When O on C's site next to interstitial H in 4H-SiC (P63mc) (4H polytype, charge 0, spin 1/2, on the quasi-cubic site of C, about C1 symmetry, nucleus: Si with 4 C at 1.86 to 1.89 Å, 2.93 Å from the atom with the most spin) is calculated with HSE06 (remark: this charge is never the stable one; the isotropic part lacks core polarization), the isotropic ²⁹Si hyperfine coupling a is -21.8 MHz and the axial ²⁹Si hyperfine coupling b (A∥ = a + 2b) is -2.10 MHz.
We ran PBEsol on HSE06 geometries on the V_Si defect in diamond cubic silicon (Fd-3m, No. 227) (charge -1, spin 1/2, about C2v symmetry, nucleus: Si with 4 Si at 2.35 to 2.36 Å, 3.99 Å from the atom with the most spin, mean of 4 alike) (remark: not the lowest state that a search found; the ground state is unsure; the isotropic part lacks core polarization) and found that its isotropic ²⁹Si hyperfine coupling a is -11.5 MHz and its axial ²⁹Si hyperfine coupling b (A∥ = a + 2b) is -1.98 MHz.
We ran r2SCAN on HSE06 geometries on the Ge_N defect in β-silicon nitride (charge -2, spin 1/2, on the N site with 3 Si at a mean 1.74 Å, about Cs symmetry, nucleus: Si with 4 N at 1.67 to 1.74 Å, 3.05 Å from the atom with the most spin, mean of 2 alike) (remark: this charge is never the stable one; the isotropic part lacks core polarization) and found that its isotropic ²⁹Si hyperfine coupling a is -117 MHz and its axial ²⁹Si hyperfine coupling b (A∥ = a + 2b) is -6.10 MHz.